Computed values

Q: What does PBE give for I1 Ni2 P1 in Cm, monoclinic ((001) in-plane biaxial strain of +1.2%)?
A: The volume per atom is 18.5 A^3/atom.